Calculated properties

TiSc2O5 (Cmcm, no. 63) by DFT-r2SCAN => crystal density 3.62 g/cm^3, energy relative to the most stable decomposition products 8 meV/atom, atomization energy per atom 7.01 eV atom⁻¹
IrNiO3 (R-3, no. 148) by DFT-r2SCAN => crystal density 9.66 g/cm^3, energy relative to the most stable decomposition products 127 meV/atom, atomization energy per atom 4.95 eV atom⁻¹, DOS at EF 0.34 per eV per atom
anatase-type zirconium(IV) oxide by DFT-r2SCAN => crystal density 4.75 g/cm^3, atomization energy per atom 7.48 eV atom⁻¹; vs measured: ZrO2 (monoclinic, P21/c): density = 5.89 g/cm³ (298 K); ZrO2 (phase not stated): cohesive energy = 7.573 eV per atom (heats of formation)
BeFeSiO4 (R-3) by r2SCAN+U => crystal density 3.52 g/cm^3, energy relative to the most stable decomposition products 33 meV/atom
MgLi5B5 (P-6m2, no. 187) by DFT-r2SCAN => crystal density 1.68 g/cm^3, atomization energy per atom 3.81 eV atom⁻¹, DOS at EF 0.149 per eV per atom
BiSnPSe (R3m, no. 160) by DFT-r2SCAN => crystal density 6.79 g/cm^3, energy relative to the most stable decomposition products 40 meV/atom, atomization energy per atom 3.05 eV atom⁻¹, DOS at EF 0.04 per eV per atom
DyMg3Ni8 (R3m) by DFT-r2SCAN => crystal density 7.31 g/cm^3, energy relative to the most stable decomposition products 14 meV/atom, DOS at EF 1.00 per eV per atom
Zr8S13Cl (R3, no. 146) by DFT-r2SCAN => crystal density 4.01 g/cm^3, energy relative to the most stable decomposition products 9 meV/atom, atomization energy per atom 5.72 eV atom⁻¹, DOS at EF 0.36 per eV per atom
MnMgO3 (Cmcm, no. 63) by r2SCAN+U => crystal density 4.69 g/cm^3, energy relative to the most stable decomposition products 100 meV/atom
V2Bi24O41 (P222, no. 16) by DFT-r2SCAN => crystal density 8.81 g/cm^3, energy relative to the most stable decomposition products -9 meV/atom, atomization energy per atom 4.14 eV atom⁻¹
Ga2InNi3 (P-3m1, no. 164) by DFT-r2SCAN => crystal density 9.03 g/cm^3, energy relative to the most stable decomposition products 89 meV/atom, atomization energy per atom 3.93 eV atom⁻¹, DOS at EF 0.33 per eV per atom
CdTi2C (P63/mmc, no. 194) by DFT-PBEsol => crystal density 6.28 g/cm^3, energy relative to the most stable decomposition products 18 meV/atom, DOS at EF 0.56 per eV per atom
Zr3Si2 (P4/mbm, no. 127) by DFT-r2SCAN => crystal density 5.85 g/cm^3, energy relative to the most stable decomposition products -27 meV/atom, atomization energy per atom 6.20 eV atom⁻¹, DOS at EF 0.76 per eV per atom; vs measured: density = 5.86 g/cm³ (D5_a tetragonal)
AlGaIn2SiTe4 (P1, no. 1) by DFT-r2SCAN => crystal density 4.98 g/cm^3, energy relative to the most stable decomposition products 40 meV/atom, atomization energy per atom 3.16 eV atom⁻¹
Cu2N4H12SO4 (I-4, no. 82) by r2SCAN+U => crystal density 2.16 g/cm^3, energy relative to the most stable decomposition products 16 meV/atom
Ni4LiO5 (I4/m, no. 87) by DFT-r2SCAN => crystal density 6.13 g/cm^3, energy relative to the most stable decomposition products 29 meV/atom, atomization energy per atom 4.74 eV atom⁻¹, DOS at EF 0.29 per eV per atom
Pd3K4Cs2C6 (P31m, no. 157) by DFT-r2SCAN => crystal density 3.48 g/cm^3, energy relative to the most stable decomposition products 17 meV/atom, atomization energy per atom 4.23 eV atom⁻¹
PdSiSe (Pca21, no. 29) by DFT-r2SCAN => crystal density 6.61 g/cm^3, energy relative to the most stable decomposition products 137 meV/atom, atomization energy per atom 4.23 eV atom⁻¹
Sc3SiSe2 (Immm, no. 71) by DFT-PBEsol => crystal density 4.50 g/cm^3, energy relative to the most stable decomposition products 28 meV/atom, DOS at EF 0.32 per eV per atom
ordered ZnTe0.8Se0.2 (P3m1, no. 156) by r2SCAN+rVV10 => crystal density 5.64 g/cm^3, energy relative to the most stable decomposition products 23 meV/atom, atomization energy per atom 2.68 eV atom⁻¹
V2Ti4Bi3K3O18 (P2, no. 3) by DFT-r2SCAN => crystal density 5.60 g/cm^3, energy relative to the most stable decomposition products 34 meV/atom, atomization energy per atom 5.50 eV atom⁻¹
RuLa2N3 (C2/c, no. 15) by r2SCAN+rVV10 => crystal density 7.65 g/cm^3, energy relative to the most stable decomposition products 92 meV/atom, atomization energy per atom 6.00 eV atom⁻¹, DOS at EF 0.48 per eV per atom
Lu2CrTh3O12 (P-42m) by DFT-r2SCAN => crystal density 8.67 g/cm^3, energy relative to the most stable decomposition products 10 meV/atom, atomization energy per atom 7.13 eV atom⁻¹
BeLi2Si4C8 (Imm2, no. 44) by DFT-r2SCAN => crystal density 1.72 g/cm^3, energy relative to the most stable decomposition products 739 meV/atom, atomization energy per atom 5.24 eV atom⁻¹